Calculated properties

Calculations on Mg9 Rh2 Y3 (space group Immm) with r²SCAN yield a reflectivity for light of wavelength 450 nm of 56 %, a reflectivity for light of wavelength 550 nm of 61 %, a reflectivity for light of wavelength 633 nm of 65 % and a reflectivity for light of wavelength 650 nm of 64 %. Calculations on NiAu3As8 (space group R-3) with r²SCAN yield a reflectivity for light of wavelength 450 nm of 59 %, a reflectivity for light of wavelength 550 nm of 59 %, a reflectivity for light of wavelength 633 nm of 57 % and a reflectivity for light of wavelength 650 nm of 57 %. Calculations on Y3Co2Si7 (space group Cmmm) with r²SCAN yield a reflectivity for light of wavelength 450 nm of 52 %, a reflectivity for light of wavelength 550 nm of 56 %, a reflectivity for light of wavelength 633 nm of 54 % and a reflectivity for light of wavelength 650 nm of 53 %. With r²SCAN, we obtain for V6InGa (space group Pm-3) a reflectivity for light of wavelength 450 nm of 54 %, a reflectivity for light of wavelength 550 nm of 57 %, a reflectivity for light of wavelength 633 nm of 53 % and a reflectivity for light of wavelength 650 nm of 53 %. Calculations on Al1 Au4 La1 Zn2 (space group R-3m) with r²SCAN yield a reflectivity for light of wavelength 450 nm of 63 %, a reflectivity for light of wavelength 550 nm of 69 %, a reflectivity for light of wavelength 633 nm of 65 % and a reflectivity for light of wavelength 650 nm of 65 %. Calculations on Fe1 Pt2 Sc1 (space group P4/mmm) with r²SCAN yield a reflectivity for light of wavelength 450 nm of 54 %, a reflectivity for light of wavelength 550 nm of 54 %, a reflectivity for light of wavelength 633 nm of 51 % and a reflectivity for light of wavelength 650 nm of 51 %. Calculations on NbVPd (space group P-1) with r²SCAN yield a reflectivity for light of wavelength 450 nm of 58 %, a reflectivity for light of wavelength 550 nm of 63 %, a reflectivity for light of wavelength 633 nm of 62 % and a reflectivity for light of wavelength 650 nm of 63 %. With r²SCAN, we obtain for Ge2 In3 La3 Pt1 (space group P-62m) a reflectivity for light of wavelength 450 nm of 53 %, a reflectivity for light of wavelength 550 nm of 51 %, a reflectivity for light of wavelength 633 nm of 55 % and a reflectivity for light of wavelength 650 nm of 54 %. Calculations on Au2 Ge1 Sb1 (space group Pmmn) with r²SCAN yield a reflectivity for light of wavelength 450 nm of 68 %, a reflectivity for light of wavelength 550 nm of 74 %, a reflectivity for light of wavelength 633 nm of 75 % and a reflectivity for light of wavelength 650 nm of 75 %. With r²SCAN, we obtain for B1 Nb1 Ru1 (space group P-62m) a reflectivity for light of wavelength 450 nm of 56 %, a reflectivity for light of wavelength 550 nm of 56 %, a reflectivity for light of wavelength 633 nm of 57 % and a reflectivity for light of wavelength 650 nm of 57 %. Calculations on Au4 Ba1 Mg2 Y1 (space group R-3m) with r²SCAN yield a reflectivity for light of wavelength 450 nm of 47 %, a reflectivity for light of wavelength 550 nm of 62 %, a reflectivity for light of wavelength 633 nm of 62 % and a reflectivity for light of wavelength 650 nm of 62 %. Calculations on Co2 La1 Si1 (space group P6$_{3}$/mmc) with r²SCAN yield a reflectivity for light of wavelength 450 nm of 47 %, a reflectivity for light of wavelength 550 nm of 51 %, a reflectivity for light of wavelength 633 nm of 57 % and a reflectivity for light of wavelength 650 nm of 56 %.